First-principles data

1. CoAl2 [P-3m1], spins ferromagnetic: DFT (LDA) electronic density of states near the Fermi level (within about 0.4 eV) 0.652 states/eV per atom, spin polarization near the Fermi level -4.85 %, polycrystalline shear modulus in the Voigt-Reuss-Hill approximation 62.83 GPa, VRH-averaged elastic modulus E 162.0 GPa, c11 206.7 GPa, c12 93.20 GPa
2. trigonal K2PtC2 [P-3m1, trigonal]: DFT-PBEsol (remark: doubtful) harmonic average of the effective mass of holes over crystal directions 0.488 m_e
3. tetragonal divanadium hydride [I41/amd, tetragonal]: DFT-PBE electronic density of states near the Fermi level (within about 0.4 eV) 0.714 states/eV per atom
4. monoclinic Sc3CoBC3 [Cm, monoclinic]: DFT (LDA) electronic density of states near the Fermi level (within about 0.2 eV) 0.459 states/eV per atom
5. rhombohedral ordered Hf0.6Ti0.4N [R-3m, rhombohedral], under biaxial strain of -0.75% in the (0001) plane: DFT-PBEsol length of lattice vector a 3.084 Å, unit cell dimension c 38.09 Å, theoretical density 11.13 g cm⁻³, avg. NN distance r_NN 2.177 Å, smallest first-neighbour distance of nitrogen 2.126 Å, maximum first-shell bond length around nitrogen 2.228 Å
6. orthorhombic Fe2PtCo [Pmmm, orthorhombic]: DFT-PBEsol theoretical density 12.49 g cm⁻³, avg. NN distance r_NN 2.498 Å, length of lattice vector a 2.630 Å, unit-cell parameter b 3.533 Å, unit cell dimension c 5.234 Å, average of the 12 shortest interatomic distances from the Co site 2.552 Å
7. monoclinic ordered Hf0.5Ti0.5VO4 [P2, monoclinic]: DFT-PBE formation energy per atom -2.8 eV/atom
8. InGaS2 [P-6m2]: PBE+D3(BJ) volume per atom 24 Å3/atom
9. MnCoNiPb [F-43m]: SevenNet-l3i5 (machine-learned potential) volume per atom 14 Å3/atom
10. rhombohedral ordered Na0.5Li0.5BiO3 [R3, rhombohedral]: MACE-MPA-0 (machine-learned potential) volume per atom 14 Å3/atom
11. Janus MoSSe [P3m1, trigonal], in the GeSSe lattice: rev-vdW-DF2 average electron speed at the Fermi level 2.257 10⁵ m/s, polycrystalline shear modulus in the Voigt-Reuss-Hill approximation 25.77 GPa, VRH-averaged elastic modulus E 57.58 GPa, c11 94.40 GPa, c12 5.07 GPa, c13 6.28 GPa
12. trigonal SnPt2S6 [P-31m, trigonal]: rev-vdW-DF2 bulk elastic modulus 40 GPa